Simulation summary

At the r²SCAN level, monoclinic Cu13Co2 (C2/m, no. 12) shows a DOS within ~0.4 eV of EF of 0.353 states/eV per atom, a spin polarization P close to the Fermi level of -18.89 % and a largest single-site spin moment (m_max) of 1.869 μB.

At the GFN1-xTB (tight binding) level, rhombohedral SnSi6C2Ge5 (R3m, no. 160) (at 4.5 GPa) shows a DOS within ~0.4 eV of EF of 0.114 states/eV per atom.

At the DFT-LDA level, hexagonal NbW3S2Se6 (P-6m2, no. 187) shows a DOS within ~0.4 eV of EF of 0.209 states/eV per atom.

According to v2-sregTM, LaZnAlGaPb (P4mm) (on the lattice of LaZnAlGaGe) has a DOS within ~0.4 eV of EF of 0.441 states/eV per atom.

According to HSE, Ni5In2 (Cccm) has a DOS within ~0.4 eV of EF of 0.454 states/eV per atom.

According to r²SCAN, Ba3HfZr2As6 (C2/m) has a DOS within ~0.4 eV of EF of 0.157 states/eV per atom, an arithmetic mean of the Voigt and Reuss shear moduli of 42.32 GPa, an E_VRH of 105.2 GPa, a Voigt-Reuss-Hill Poisson ratio ν_VRH of 0.243, a vL (polycrystal) of 4.451 km s⁻¹ and a S-wave velocity of the polycrystalline material of 2.593 km s⁻¹.

At the GGA-PBEsol level, orthorhombic TaMoO5 (Pmma, no. 51) shows a DOS within ~0.4 eV of EF of 0.289 states/eV per atom.

According to MS-B86bl, Al9Y3N2 (P-3m1) has a DOS within ~0.4 eV of EF of 0.439 states/eV per atom.

At the WC level, Fe2Co7Pt3 (Cm) shows a DOS within ~0.4 eV of EF of 1.012 states/eV per atom, a spin polarization P close to the Fermi level of -51.36 % and a largest single-site spin moment (m_max) of 2.745 μB.

At the BLYP level, trigonal PdNi4Cu4In3 (P3m1, no. 156) shows a DOS within ~0.4 eV of EF of 0.516 states/eV per atom.

According to GGA-PBEsol, orthorhombic Mn2Pd4SiGe (Amm2, no. 38) (spins alternating (110) planes) has a DOS within ~0.4 eV of EF of 0.483 states/eV per atom, a largest single-site spin moment (m_max) of 3.767 μB and an energy referenced to the solution from a ferromagnetic initial guess of 36.86 meV per Mn atom.

According to r²SCAN, orthorhombic NiBi2O6 (Pnnm, no. 58) has a DOS within ~0.4 eV of EF of 0.273 states/eV per atom.

According to r²SCAN, tetragonal Ca2NiO4 (I4/mmm, no. 139) (spins alternating (110) planes) has a DOS within ~0.4 eV of EF of 0.741 states/eV per atom, a largest single-site spin moment (m_max) of 0.000 μB and a ΔE relative to the ferromagnetic (FM) start of 17.14 meV per Ni atom.

At the r²SCAN level, NaCa3Ta4N8 (R-3m) (-1.5% uniaxial strain along [11-20]) shows a DOS within ~0.4 eV of EF of 0.277 states/eV per atom, an elastic strain energy of 3.495 meV atom⁻¹ and a uniaxial normal stress (compression negative) of -6.117 GPa.

At the DFT-LDA level, orthorhombic Ga5Sb2AsTe3 (Pmm2, no. 25) shows a DOS within ~0.4 eV of EF of 0.070 states/eV per atom.

According to HSE, rhombohedral BaCa3Rh6Cu2 (R3m, no. 160) (-2.4% uniaxial strain along [0001]) has a DOS within ~0.4 eV of EF of 0.596 states/eV per atom, an elastic strain energy of 4.258 meV atom⁻¹ and a uniaxial normal stress (compression negative) of -3.235 GPa.

At the rev-vdW-DF2 level, orthorhombic ZrSnTe10 (Amm2, no. 38) (at 8 GPa) (remark: doubtful: it relaxed to a cell whose proportions differ from the given one's by over 8%) shows a DOS within ~0.4 eV of EF of 0.525 states/eV per atom.

At the OFR2 level, tetragonal In2Pt (I4/mcm, no. 140) shows a DOS within ~0.4 eV of EF of 0.403 states/eV per atom.

According to r²SCAN, monoclinic ScIn2SiTe2 (C2/c, no. 15) (at 1 GPa) has a DOS within ~0.4 eV of EF of 0.276 states/eV per atom.

At the optB88-vdW level, La8W2Te4SeS (C2/m) (on the lattice of La8Sb2Te4SeS) shows a DOS within ~0.4 eV of EF of 0.794 states/eV per atom.

According to r²SCAN, cubic MgZrIrCo (P-43m, no. 215) has a DOS within ~0.4 eV of EF of 0.445 states/eV per atom, a spin polarization P close to the Fermi level of -23.09 % and a largest single-site spin moment (m_max) of 1.318 μB.

According to GGA-PBEsol, orthorhombic SrRh2SiGe (Fmm2, no. 42) (I4mm order) has a DOS within ~0.4 eV of EF of 0.349 states/eV per atom.

According to HSE, monoclinic Ba2Mg4CoPt (Pm, no. 6) has a DOS within ~0.4 eV of EF of 0.495 states/eV per atom, a spin polarization P close to the Fermi level of -0.21 % and a largest single-site spin moment (m_max) of 1.984 μB.

According to DFT-LDA, HfGa2-type TiAl2 (+3% biaxial strain in the (001) plane) has a DOS within ~0.4 eV of EF of 0.485 states/eV per atom.